Computed values

formula  system  theory  remark  result
amorphous In-Ga oxide (In:Ga = 1:5)  Ga atom (bonded to 4 O; 3.49 Å from the defect) at an O vacancy with one H 4.1 Å away (charge +1; as H on metal; the missing O was bonded to 3 Ga; the metals nearest to the vacant site are Ga at 2.2 Å, Ga at 2.6 Å, Ga at 2.9 Å, Ga at 3.1 Å and Ga at 3.1 Å)  LAK on r2SCAN geometries  such values missed their lab check; a learned potential made the glass  quadrupole coupling C_Q of ⁷¹Ga -18.9 MHz
amorphous Ga2O3  Ga atom (neighbours O at 1.83, 1.85, 1.86, 1.93 and 2.31 Å; nearest metal Ga at 2.94 Å; 1.93 Å from the defect) at an O vacancy (charge +2; the missing O was bonded to 3 Ga; nearest metals Ga at 1.9 Å, Ga at 2.2 Å, Ga at 2.9 Å, Ga at 3.0 Å and Ga at 3.2 Å)  r²SCAN  such values missed their lab check; a learned potential made the glass; includes a lasting rearrangement of the glass  quadrupole coupling C_Q of ⁷¹Ga 19.0 MHz; field-gradient asymmetry η 0.63
amorphous ternary oxide containing gallium and zinc in a mole ratio of 1 to 2  Ga atom (bonded to 4 O; 3.07 Å from the defect) at an O vacancy holding one H (charge -1; as H on metal; the missing O was bonded to 1 Ga and 3 Zn; nearest metals Zn at 1.8 Å, Zn at 1.9 Å, Zn at 1.9 Å, Ga at 2.3 Å and Zn at 3.2 Å)  HSE06 on r2SCAN geometries  such values missed their lab check; a learned potential made the glass; metals trap two of the electrons, and in HSE06 such forms are almost never as stable as charge +1; the sign means little, as η is near 1  quadrupole coupling C_Q of ⁷¹Ga 7.4 MHz
amorphous ternary oxide containing gallium and zinc in a mole ratio of 5 to 1  Ga atom (bonded to 4 O; 3.97 Å from the defect) at an O vacancy (charge +2; the missing O was bonded to 2 Ga and 1 Zn; nearest metals Zn at 2.1 Å, Ga at 2.4 Å, Ga at 2.6 Å, Ga at 2.9 Å and Ga at 3.2 Å)  r²SCAN  such values missed their lab check; a learned potential made the glass  quadrupole coupling C_Q of ⁷¹Ga -21.4 MHz; field-gradient asymmetry η 0.46
amorphous In-Ga-Zn oxide (In:Ga:Zn = 1:4:1)  Ga atom (bonded to 4 O at 1.80 to 1.89 Å), defect-free, quenched sample 6  r2SCAN with semicore states  such values missed their lab check; a learned potential made the glass; the sign means little, as η is near 1  quadrupole coupling C_Q of ⁷¹Ga -12.3 MHz
amorphous ternary oxide containing gallium and zinc in a mole ratio of 1 to 1  Ga atom (neighbours O at 1.82, 1.93 and 1.94 Å; H at 1.54 Å; nearest metal Zn at 3.09 Å; 1.54 Å from the defect) at an O vacancy holding one H (charge +1; as H on metal; the missing O was bonded to 2 Ga and 1 Zn; nearest metals Ga at 1.8 Å, Ga at 2.7 Å, Zn at 3.0 Å, Zn at 3.5 Å and Ga at 3.6 Å)  HSE06 on r2SCAN geometries  such values missed their lab check; a learned potential made the glass  quadrupole coupling C_Q of ⁷¹Ga -31.4 MHz; field-gradient asymmetry η 0.30
amorphous In-Ga-Zn-O (In:Ga:Zn = 3:2:1)  Ga atom (bonded to 4 O; 3.70 Å from the defect) at interstitial H (charge -1; as H on metal; nearest metals Zn at 1.7 Å, In at 1.8 Å, In at 2.6 Å, In at 3.3 Å and Ga at 3.7 Å)  LAK on r2SCAN geometries  such values missed their lab check; a learned potential made the glass; usually not the lowest form at this charge  quadrupole coupling C_Q of ⁷¹Ga 21.8 MHz
InGaZnO₄ in the amorphous phase  Ga atom (bonded to 4 O; to 5 O without the defect; 2.50 Å from the defect) at interstitial H (charge +1; as a hydroxyl; nearest metals Ga at 2.5 Å, Ga at 2.5 Å, In at 2.8 Å, In at 2.8 Å and Ga at 3.2 Å)  HSE06 on r2SCAN geometries  such values missed their lab check; a learned potential made the glass; includes a lasting rearrangement of the glass  quadrupole coupling C_Q of ⁷¹Ga -15.5 MHz
amorphous Ga-Zn oxide (Ga:Zn = 2:1)  Ga atom (bonded to 4 O; 3.11 Å from the defect) at interstitial H (charge -1; as a hydroxyl; nearest metals Ga at 2.4 Å, Zn at 2.5 Å, Zn at 3.1 Å, Ga at 3.1 Å and Zn at 3.2 Å)  HSE06 on r2SCAN geometries  such values missed their lab check; a learned potential made the glass; it may ionize in a larger cell; metals trap two of the electrons; the sign means little, as η is near 1  quadrupole coupling C_Q of ⁷¹Ga -21.2 MHz
amorphous ternary oxide containing indium and gallium in a mole ratio of 1 to 2  Ga atom (bonded to 4 O; 3.83 Å from the defect) at an O vacancy (charge 0; the missing O was bonded to 3 In and 1 Ga; nearest metals In at 1.7 Å, Ga at 2.1 Å, In at 2.3 Å, In at 2.4 Å and Ga at 3.0 Å)  r²SCAN  such values missed their lab check; a learned potential made the glass  quadrupole coupling C_Q of ⁷¹Ga -21.1 MHz; field-gradient asymmetry η 0.47
amorphous In-Ga-Zn-O (In:Ga:Zn = 2:3:1)  Ga atom (neighbours O at 1.82, 1.85, 1.88 and 1.88 Å; nearest metal Ga at 3.06 Å; 2.41 Å from the defect) at interstitial H (charge +1; as a hydroxyl; nearest metals Ga at 2.4 Å, Ga at 2.6 Å, In at 2.7 Å, Ga at 2.8 Å and Ga at 3.0 Å)  LAK on r2SCAN geometries  such values missed their lab check; a learned potential made the glass  quadrupole coupling C_Q of ⁷¹Ga -14.6 MHz; field-gradient asymmetry η 0.59
amorphous ternary oxide containing indium and gallium in a mole ratio of 2 to 1  Ga atom (with a share of the trapped electrons; neighbours O at 1.80, 1.85 and 1.86 Å; nearest metal In at 2.63 Å; 3.66 Å from the defect) at interstitial H (charge -1; as a hydroxyl; nearest metals In at 2.6 Å, In at 2.6 Å, In at 2.6 Å, Ga at 2.8 Å and In at 2.9 Å)  HSE06 on r2SCAN geometries  such values missed their lab check; a learned potential made the glass; it may ionize in a larger cell; metals trap two of the electrons, and in HSE06 such forms are almost never as stable as charge +1  quadrupole coupling C_Q of ⁷¹Ga 33.8 MHz; field-gradient asymmetry η 0.31
amorphous In-Ga-Zn-O (In:Ga:Zn = 1:3:2)  Ga atom (bonded to 4 O; 3.48 Å from the defect) at interstitial H (charge -1; as H on metal; nearest metals In at 1.8 Å, In at 2.3 Å, Ga at 2.4 Å, Ga at 2.7 Å and Ga at 3.1 Å)  HSE06 on r2SCAN geometries  such values missed their lab check; a learned potential made the glass; usually not the lowest form at this charge; includes a lasting rearrangement of the glass  quadrupole coupling C_Q of ⁷¹Ga -13.1 MHz